Calculated properties

We ran MS-B86bl on a neutral Mg-on-La antisite in MgLa2Zn [Fm-3m] (32-atom cell, from the pure elements) and found that its E_f is 0.59 eV.
We ran r2SCAN on a (001) slab of orthorhombic NiB [Pnma] (11.8 Å thick layer) and found that its surface energy γ is 2.02 J/m2.
We ran PET-OMat-S (machine-learned potential) on neutral Ti(Ga) in hexagonal GaTi4SiC2 [P-6m2] (relative to the pure elements, supercell of 32 atoms) and found that its E_f is 1.41 eV.
We ran PET-OMAD-S (machine-learned potential) on orthorhombic Au6SrBa3 [Amm2] and found that its shear modulus (VRH average) is 13.89 GPa, its Young's modulus (Voigt–Reuss–Hill average) is 37.26 GPa, its maximum zone-centre vibrational frequency of the computational cell is 134.4 cm-1, its ΔE_mix vs. Cmcm Ba2Au3 and Cmcm Sr2Au3 is 14.90 meV/atom, its ν (Hill average) is 0.341 and its longitudinal wave speed c_L in a polycrystal is 2.433 km/s.
When a (11-20) slab of rhombohedral CoFe2Mn2 [R3m] (3.6 Å thick layer) is calculated with HISS (remark: doubtful), the workfunction is 3.40 eV.
We ran PET-OMat-S (machine-learned potential) on neutral V(P) in monoclinic Y4AsPSe2 [P2/m] (relative to the pure elements, supercell of 32 atoms) and found that its E_f is 4.09 eV.
When a (100) slab of tetragonal InCd2NaS4 [I-42m] (6.0 Å thick layer) is calculated with HISS, the calculated electronic band gap is 2.93 eV.
When a (100) slab of tetragonal In3Ru [P42/mnm] (17.5 Å thick layer) is calculated with r2SCAN+D3(BJ)+SOC (remark: doubtful: it includes the strain energy of another functional's geometry), the surface energy γ is 1.74 J/m2.